{"formula": "bare, unpassivated NiSi(010) (space group No. 62, Pnma setting, b shortest)", "case": "surface Ni atom (bonded to 5 Si, and to Ga of the adsorbate; 0.1 Å above the adsorbate-free surface's top heavy atom) beside reacted GaMe3 (split into CH3Ga (on Ni and Si) and 2 × CH3 (on Si)), surface concentration Γ = 0.89 nm⁻²", "xc": "r²SCAN ΔSCF on r²SCAN+rVV10 geometries", "remark": "its lab check passed, but had no case like this; the thin slab distorts; the surface is metastable, as it has a lower form; its calibration, in a metal, may not carry over; other products may be lower", "core-level Ni 2p3/2 binding energy (from the Fermi level, calibrated to one measured line) [eV]": 853.08}
{"formula": "bare, unpassivated (110) NiAl", "case": "surface Ni atom (bonded to 6 Al and 4 Ni, and to Ti of the adsorbate; 0.1 Å below the adsorbate-free surface's top heavy atom; one of 2 alike) beside intact adsorbed Ti(NMe2)4, surface concentration Γ = 1.08 nm⁻²", "xc": "RPBE ΔSCF on r²SCAN+rVV10 geometries", "remark": "its lab check passed, but had no case like this", "core-level Ni 2p3/2 binding energy (from the Fermi level, calibrated to one measured line) [eV]": 852.66, "core-level Ni 2p3/2 binding-energy shift (relative to the substrate's own line) [eV]": -0.22}